First-principles data

We ran rev-vdW-DF2 on In3B3N4P2 (#38) (at 5 GPa) (remark: doubtful) and found that its density of states within about 0.4 eV of the Fermi level is 0.215 states/eV per atom.
We ran TASK on Al2SeSCl2 (Pm) (+2.4% uniaxial strain along [010]) and found that its hole mass (harmonic mean over directions) is 2.089 m_e and its median energy of the optical transitions is 9.641 eV.
When Mo2As2P (#8) is calculated with r²SCAN, the density of states within about 0.2 eV of the Fermi level is 0.262 states/eV per atom.
When Pt6Al8Si (#148) is calculated with PBEsol, the theoretical band gap is 0.0 eV.